First-principles data

NiSi2 (110)/LiBr (100) / r2SCAN+rVV10 / shortest distance across the interface 3.18 angstrom / interface dipole (ID) 0.34 eV
YPt2 (100)/tetragonal HfO2 (100) / r2SCAN+rVV10 / shortest distance across the interface 2.23 angstrom / interface dipole (ID) 0.00 eV
SiTe2 (0001)/CoF2 (100) / r2SCAN+rVV10 / shortest distance across the interface 3.24 angstrom / interface dipole (ID) -0.34 eV
Ti2GaN (0001)/Li2S (111) / r2SCAN+rVV10 / shortest distance across the interface 2.51 angstrom / interface dipole (ID) 3.18 eV
AlP (110)/IrSb3 (110) / r2SCAN+rVV10 / shortest distance across the interface 2.38 angstrom
I4/mcm CoSn2(110) on P-3m1 BaMg2As2(0001) / r2SCAN+rVV10 / shortest distance across the interface 2.56 angstrom / interface dipole (ID) 0.91 eV
TiH2 (101)/AlN (11-20) / r2SCAN+rVV10 / shortest distance across the interface 1.70 angstrom / interface dipole (ID) 0.38 eV
TiGe2 (010)/MgPdF6 (0001) / r2SCAN+rVV10 / shortest distance across the interface 1.80 angstrom / interface dipole (ID) -4.31 eV
Fm-3m HfN(100) on R-3m RbTbS2(10-11) / r2SCAN+rVV10 / shortest distance across the interface 2.66 angstrom / interface dipole (ID) 0.32 eV
LaPd3 (110)/CaGa2As2 (11-20) / r2SCAN+rVV10 / shortest distance across the interface 2.40 angstrom / interface dipole (ID) 0.55 eV
Cu3Sn (001)/PbBrF (001) / r2SCAN+rVV10 / shortest distance across the interface 3.60 angstrom / interface dipole (ID) -0.40 eV
YPt3 (100)/CaHCl (001) / r2SCAN+rVV10 / shortest distance across the interface 2.55 angstrom / interface dipole (ID) 0.77 eV
TiW (110) [bcc (110)]/cubic LaAlO3 (110) / r2SCAN+rVV10 / shortest distance across the interface 2.10 angstrom / interface dipole (ID) 1.67 eV
YPt3 (100)/Y2Si2O7 (110) / r2SCAN+rVV10 / shortest distance across the interface 2.30 angstrom / interface dipole (ID) 0.55 eV
V8N (100)/PbSe (100) / r2SCAN+rVV10 / shortest distance across the interface 2.37 angstrom / interface dipole (ID) 0.62 eV
Fddd BaAu2P4(001) on F-43m GaN(110) / r2SCAN+rVV10 / shortest distance across the interface 1.78 angstrom
TiSi2 (001) (Fddd)/cubic HfO2 (111) / r2SCAN+rVV10 / shortest distance across the interface 1.70 angstrom / interface dipole (ID) -0.27 eV
TaSi2 (0001)/Te2O5 (10-1) / r2SCAN+rVV10 / shortest distance across the interface 1.65 angstrom / interface dipole (ID) -0.91 eV
I41/amd YSi2(001) on P-4m2 InGaP2(001) [zincblende (100)] / r2SCAN+rVV10 / shortest distance across the interface 2.51 angstrom / interface dipole (ID) -0.29 eV
Ta2GaC (0001)/AlP (110) / r2SCAN+rVV10 / shortest distance across the interface 2.49 angstrom / interface dipole (ID) 0.54 eV
R-3 MgPdF6(01-12) on P3121 AlPO4(10-10) / r2SCAN+rVV10 / shortest distance across the interface 1.76 angstrom / interface dipole (ID) 0.98 eV
Fd-3m LaMg2(100) on P63/mmc SrCuAs(10-10) / r2SCAN+rVV10 / shortest distance across the interface 2.58 angstrom / interface dipole (ID) 0.12 eV
Sn (110)/AgScO2 (0001) / r2SCAN+rVV10 / shortest distance across the interface 2.07 angstrom / interface dipole (ID) 1.30 eV
Ra (110)/HfS3 (001) / r2SCAN+rVV10 / shortest distance across the interface 3.13 angstrom / interface dipole (ID) -2.35 eV
Fd-3m C(110) on P-3m1 CaZn2As2(0001) / r2SCAN+rVV10 / shortest distance across the interface 2.05 angstrom
ZnSnAs2 (100)/AlAs (100), fit 2 / r2SCAN+rVV10 / minimum film–substrate interatomic distance 2.40 angstrom
Fm-3m AcH2(110) on I-42d MgGeP2(001) / r2SCAN+rVV10 / shortest distance across the interface 1.92 angstrom
MnIr (112)/Mg2Sn (110) / r2SCAN+rVV10 / shortest distance across the interface 2.73 angstrom / interface dipole (ID) 0.31 eV
SrPd2 (111)/ZnGeO3 (0001) / r2SCAN+rVV10 / shortest distance across the interface 2.47 angstrom / interface dipole (ID) -1.41 eV
PdCoO2 (0001)/AgInO2 (01-12) / r2SCAN+rVV10 / shortest distance across the interface 2.03 angstrom / interface dipole (ID) -0.04 eV
Pm-3m TbHg(100) on Pnna GeAsSe(001) / r2SCAN+rVV10 / shortest distance across the interface 2.77 angstrom / interface dipole (ID) -1.83 eV
Ru (0001)/SrZn2As2 (0001) / r2SCAN+rVV10 / shortest distance across the interface 2.45 angstrom / interface dipole (ID) 1.15 eV